Computed values

Crystal  Space group  Functional  ⟨dNN⟩ (Sb site, 4-fold coordination) [Å]
ordered In₀.₅Ga₀.₅Sb₀.₅As₀.₅  Pm  r2SCAN  2.714
ordered ZnSiP₁.₅Sb₀.₅  C2  HSE06  2.557
Al₂Ga₄N₅Sb  Cm  r2SCAN  2.604
CdZnSbN₃  Cm  r2SCAN  2.009
SnSrSb₂O₈  C2/m  HSE06  1.879
In3Ga3Sb5As  Pm  HSE06  2.749
ZnSiPSb  Cc  PBEsol  2.593
TiSrSb₂O₈  C2/c  r2SCAN  1.884
Al₂Ga₃N₂Sb₃  Cm  r2SCAN  2.632
FeSbO4  C2  PBEsol  1.897
ordered CdSn₀.₅Ge₀.₅PSb  C2  r2SCAN  2.749
ordered In₀.₂Al₀.₄Ga₀.₄Sb₀.₆As₀.₄  Cm  r2SCAN  2.694
Sr₂Sb₂O₇  C2/m  HSE06  1.896